Computed values

Calculations on hexagonal AuZn5 (P-62m) (at 7.5 GPa) with hybrid DFT (HSE06) (remark: without LO-TO splitting) yield a highest zone-center phonon of 228 cm-1. With DFT (PBEsol), we obtain for trigonal CaSr2Te3 (P-3m1) (remark: without LO-TO splitting) a highest zone-center phonon of 198 cm-1. With HSE06+D3(BJ), we obtain for trigonal S4Se2Sn2Zr (P3m1) (+3% uniaxial strain along [11-20], other dimensions held) (remark: without LO-TO splitting) a highest zone-center phonon of 355 cm-1. With hybrid DFT (HSE06), we obtain for Cs4SiGeS6 (Cm) (at 2 GPa) (remark: without LO-TO splitting) a highest zone-center phonon of 599 cm-1. With DFT (LDA), we obtain for tetragonal Cd2HgMgTe4 (P-42m) (at 4 GPa) (remark: without LO-TO splitting) a highest zone-center phonon of 292 cm-1. Calculations on LiScSeTe (P3m1) with PET-MAD-S 1.6 (machine-learned potential) (remark: without LO-TO splitting) yield a highest zone-center phonon of 362 cm-1. With PET-OMat-S+D3(BJ) (machine-learned potential), we obtain for rhombohedral HgNSY (R-3m) (remark: without LO-TO splitting) a highest zone-center phonon of 329 cm-1. With DFT (PBEsol), we obtain for famatinite-type AsCu3Se4 (-0.8% uniaxial strain along [001]) (remark: without LO-TO splitting) a highest zone-center phonon of 224 cm-1.